Simulation summary

CdAl4Sb4S [R3m], Sb vacancy, site 3a at 0 0 0.95, in the growth that favours it most | r2SCAN+rVV10 with HSE06 band edges (remark: further charges may be stable) | formation energy (charge -3, Fermi level at VBM): 6.75 eV